{"formula": "WCrIr2", "sg": "#139", "case": "193Ir Mössbauer spectrum", "xc": "r²SCAN", "quadrupole splitting ΔE_Q of Ir [mm/s]": 0.12, "principal component of the electric field gradient at the iridium site [×10²¹ V/m²]": 0.81, "EFG asymmetry parameter η at the Ir site": 0.00}
{"formula": "Bi4Au3O12", "sg": "#204", "case": "197Au Mössbauer spectrum", "xc": "r²SCAN", "quadrupole splitting ΔE_Q of Au [mm/s]": 1.60, "principal component of the electric field gradient at the gold site [×10²¹ V/m²]": 15.0, "EFG asymmetry parameter η at the Au site": 0.18}
{"formula": "Ca2IrAg", "sg": "#123", "case": "193Ir Mössbauer spectrum", "xc": "r²SCAN", "quadrupole splitting ΔE_Q of Ir [mm/s]": 2.08, "principal component of the electric field gradient at the iridium site [×10²¹ V/m²]": 13.5, "EFG asymmetry parameter η at the Ir site": 0.00}
{"formula": "LaIrPtGe2", "sg": "#129", "case": "193Ir Mössbauer spectrum", "xc": "r²SCAN", "quadrupole splitting ΔE_Q of Ir [mm/s]": -0.33, "principal component of the electric field gradient at the iridium site [×10²¹ V/m²]": -2.13, "EFG asymmetry parameter η at the Ir site": 0.00}
{"formula": "Y2CuAuAl6", "sg": "#99", "case": "197Au Mössbauer spectrum", "xc": "r²SCAN", "quadrupole splitting ΔE_Q of Au [mm/s]": -0.24, "principal component of the electric field gradient at the gold site [×10²¹ V/m²]": -2.30, "EFG asymmetry parameter η at the Au site": 0.00}
{"formula": "ZnAuO2", "sg": "#166", "case": "197Au Mössbauer spectrum", "xc": "r²SCAN", "quadrupole splitting ΔE_Q of Au [mm/s]": -3.50, "principal component of the electric field gradient at the gold site [×10²¹ V/m²]": -33.0, "EFG asymmetry parameter η at the Au site": 0.00}
{"formula": "Sc3AuZn2", "sg": "#123", "case": "197Au Mössbauer spectrum", "xc": "r²SCAN", "quadrupole splitting ΔE_Q of Au [mm/s]": -1.03, "principal component of the electric field gradient at the gold site [×10²¹ V/m²]": -9.74, "EFG asymmetry parameter η at the Au site": 0.00}
{"formula": "BaFe2IrO6(O2)", "sg": "#12", "case": "193Ir Mössbauer spectrum", "xc": "r²SCAN", "quadrupole splitting ΔE_Q of Ir [mm/s]": -2.37, "principal component of the electric field gradient at the iridium site [×10²¹ V/m²]": -14.2, "EFG asymmetry parameter η at the Ir site": 0.72}
{"formula": "Y5Au2Sb", "sg": "#140", "case": "197Au Mössbauer spectrum", "xc": "r²SCAN", "quadrupole splitting ΔE_Q of Au [mm/s]": -1.99, "principal component of the electric field gradient at the gold site [×10²¹ V/m²]": -17.5, "EFG asymmetry parameter η at the Au site": 0.66}
{"formula": "BaScAu2Sb2", "sg": "#164", "case": "197Au Mössbauer spectrum", "xc": "r2SCAN+rVV10", "quadrupole splitting ΔE_Q of Au [mm/s]": 2.48, "principal component of the electric field gradient at the gold site [×10²¹ V/m²]": 23.4, "EFG asymmetry parameter η at the Au site": 0.00}
{"formula": "Ti3IrGa2", "sg": "#123", "case": "193Ir Mössbauer spectrum", "xc": "r²SCAN", "quadrupole splitting ΔE_Q of Ir [mm/s]": -3.55, "principal component of the electric field gradient at the iridium site [×10²¹ V/m²]": -23.0, "EFG asymmetry parameter η at the Ir site": 0.00}
{"formula": "RhIr2", "sg": "#164", "case": "193Ir Mössbauer spectrum", "xc": "r²SCAN", "quadrupole splitting ΔE_Q of Ir [mm/s]": 0.28, "principal component of the electric field gradient at the iridium site [×10²¹ V/m²]": 1.79, "EFG asymmetry parameter η at the Ir site": 0.00}
{"formula": "Ti6IrAu", "sg": "Pm-3", "case": "193Ir Mössbauer spectrum", "xc": "r²SCAN", "quadrupole splitting ΔE_Q of Ir [mm/s]": 0.18, "principal component of the electric field gradient at the iridium site [×10²¹ V/m²]": 1.06, "EFG asymmetry parameter η at the Ir site": 0.85}
{"formula": "La2AuAlSe5", "sg": "#36", "case": "197Au Mössbauer spectrum", "xc": "r2SCAN+rVV10", "quadrupole splitting ΔE_Q of Au [mm/s]": 3.90, "principal component of the electric field gradient at the gold site [×10²¹ V/m²]": 36.2, "EFG asymmetry parameter η at the Au site": 0.31}
{"formula": "Ba3Ir4Sn16", "sg": "#139", "case": "193Ir Mössbauer spectrum", "xc": "r²SCAN", "quadrupole splitting ΔE_Q of Ir [mm/s]": 0.85, "principal component of the electric field gradient at the iridium site [×10²¹ V/m²]": 5.04, "EFG asymmetry parameter η at the Ir site": 0.78}
{"formula": "V2IrPd", "sg": "#123", "case": "193Ir Mössbauer spectrum", "xc": "r²SCAN", "quadrupole splitting ΔE_Q of Ir [mm/s]": 1.25, "principal component of the electric field gradient at the iridium site [×10²¹ V/m²]": 8.10, "EFG asymmetry parameter η at the Ir site": 0.00}
{"formula": "CrB-type ThIr", "case": "193Ir Mössbauer spectrum", "xc": "r²SCAN", "quadrupole splitting ΔE_Q of Ir [mm/s]": -4.22, "principal component of the electric field gradient at the iridium site [×10²¹ V/m²]": -25.7, "EFG asymmetry parameter η at the Ir site": 0.64}
{"formula": "Hf4NiIr", "sg": "I422", "case": "193Ir Mössbauer spectrum", "xc": "r²SCAN", "quadrupole splitting ΔE_Q of Ir [mm/s]": -1.82, "principal component of the electric field gradient at the iridium site [×10²¹ V/m²]": -11.8, "EFG asymmetry parameter η at the Ir site": 0.00}
{"formula": "La2Fe3IrGe4", "sg": "#115", "case": "193Ir Mössbauer spectrum", "xc": "r²SCAN", "quadrupole splitting ΔE_Q of Ir [mm/s]": -0.15, "principal component of the electric field gradient at the iridium site [×10²¹ V/m²]": -0.84, "EFG asymmetry parameter η at the Ir site": 0.90}
{"formula": "Au2MnAl", "sg": "#123", "case": "197Au Mössbauer spectrum", "xc": "r²SCAN", "quadrupole splitting ΔE_Q of Au [mm/s]": -1.09, "principal component of the electric field gradient at the gold site [×10²¹ V/m²]": -9.44, "EFG asymmetry parameter η at the Au site": 0.74}
{"formula": "ErIr3B2", "sg": "#191", "case": "193Ir Mössbauer spectrum", "xc": "r²SCAN", "quadrupole splitting ΔE_Q of Ir [mm/s]": 2.72, "principal component of the electric field gradient at the iridium site [×10²¹ V/m²]": 17.0, "EFG asymmetry parameter η at the Ir site": 0.49}
{"formula": "Ba3AgAu", "sg": "#2", "case": "197Au Mössbauer spectrum", "xc": "r²SCAN", "quadrupole splitting ΔE_Q of Au [mm/s]": -1.14, "principal component of the electric field gradient at the gold site [×10²¹ V/m²]": -10.5, "EFG asymmetry parameter η at the Au site": 0.40}
{"formula": "Zr2Ir2Ge", "sg": "C2/c", "case": "193Ir Mössbauer spectrum", "xc": "r²SCAN", "quadrupole splitting ΔE_Q of Ir [mm/s]": 4.94, "principal component of the electric field gradient at the iridium site [×10²¹ V/m²]": 29.1, "EFG asymmetry parameter η at the Ir site": 0.80}
{"formula": "SrAu2Ga2Sn", "sg": "#164", "case": "197Au Mössbauer spectrum", "xc": "r²SCAN", "quadrupole splitting ΔE_Q of Au [mm/s]": 1.61, "principal component of the electric field gradient at the gold site [×10²¹ V/m²]": 15.1, "EFG asymmetry parameter η at the Au site": 0.00}
{"formula": "Sr2Ag3Au", "sg": "#8", "case": "197Au Mössbauer spectrum", "xc": "r²SCAN", "quadrupole splitting ΔE_Q of Au [mm/s]": 1.74, "principal component of the electric field gradient at the gold site [×10²¹ V/m²]": 16.2, "EFG asymmetry parameter η at the Au site": 0.28}
{"formula": "Co3IrSe8", "sg": "C2/m", "case": "193Ir Mössbauer spectrum", "xc": "r2SCAN+rVV10", "quadrupole splitting ΔE_Q of Ir [mm/s]": 0.26, "principal component of the electric field gradient at the iridium site [×10²¹ V/m²]": 1.54, "EFG asymmetry parameter η at the Ir site": 0.68}
{"formula": "Pd7Ag4Au", "sg": "#2", "case": "197Au Mössbauer spectrum", "xc": "r²SCAN", "quadrupole splitting ΔE_Q of Au [mm/s]": 0.39, "principal component of the electric field gradient at the gold site [×10²¹ V/m²]": 3.54, "EFG asymmetry parameter η at the Au site": 0.43}
{"formula": "Ba3Au", "sg": "#123", "case": "197Au Mössbauer spectrum", "xc": "r²SCAN", "quadrupole splitting ΔE_Q of Au [mm/s]": -0.15, "principal component of the electric field gradient at the gold site [×10²¹ V/m²]": -1.38, "EFG asymmetry parameter η at the Au site": 0.00}
{"formula": "Rb2IrCl2F4", "sg": "#12", "case": "193Ir Mössbauer spectrum", "xc": "r²SCAN", "quadrupole splitting ΔE_Q of Ir [mm/s]": -6.41, "principal component of the electric field gradient at the iridium site [×10²¹ V/m²]": -41.5, "EFG asymmetry parameter η at the Ir site": 0.11}
{"formula": "SrCa2Ir", "sg": "Cmcm", "case": "193Ir Mössbauer spectrum", "xc": "r²SCAN", "quadrupole splitting ΔE_Q of Ir [mm/s]": 1.25, "principal component of the electric field gradient at the iridium site [×10²¹ V/m²]": 7.53, "EFG asymmetry parameter η at the Ir site": 0.69}
{"formula": "Ca2ZrIr3", "sg": "#194", "case": "193Ir Mössbauer spectrum", "xc": "r²SCAN", "quadrupole splitting ΔE_Q of Ir [mm/s]": 4.92, "principal component of the electric field gradient at the iridium site [×10²¹ V/m²]": 31.6, "EFG asymmetry parameter η at the Ir site": 0.24}
{"formula": "La2YAu2", "sg": "P4/mbm", "case": "197Au Mössbauer spectrum", "xc": "r²SCAN", "quadrupole splitting ΔE_Q of Au [mm/s]": 3.58, "principal component of the electric field gradient at the gold site [×10²¹ V/m²]": 31.8, "EFG asymmetry parameter η at the Au site": 0.62}